| crystal | case | theory | remark | result |
|---|---|---|---|---|
| 4-layer GaS stack with AbbA BaaB AbbA BaaB stacking | bottom-up stacking notation, uppercase anions | DFT (LDA) | not checked against measurements; the LDA lacks long-range dispersion | interlayer binding energy per interface 8.46 meV/Å² |
| R-type BN bilayer whose stacking order changes from Ab Bc to Ab Ca as one layer slides over the other | in-plane lattice strained -4% along both axes, site letters run upward, cations lowercase and anions uppercase | optB86b-vdW | not checked against measurements; this method probably binds layers somewhat too strongly | binding energy between the layers 25.15 meV/Å²; energy barrier for interlayer sliding 3.69 meV per unit cell; area-normalized sliding barrier 0.734 meV/Å² |
| a 4-layer stack of MoSi2N4 in AbBcBbA CaAbAaC AbBcBbA BcCaCcB stacking | sites lettered from the bottom, anions in capitals | rev-vdW-DF2 | not checked against measurements; this method probably binds layers somewhat too strongly | interlayer binding energy per interface 22.92 meV/Å² |
| a 7-layer stack of WSe2 in AbA BcB CaC AbA BcB CaC AbA stacking | sites lettered from the bottom, anions in capitals | rev-vdW-DF2 | not checked against measurements; sensitive to the choice of valence shells | interlayer binding energy per interface 22.51 meV/Å² |
| a 5-layer stack of MoS2 in AbA CaC BcB CaC AcA stacking | sites lettered from the bottom, anions in capitals | rev-vdW-DF2 | not checked against measurements; this method probably binds layers somewhat too strongly | interlayer binding energy per interface 22.69 meV/Å² |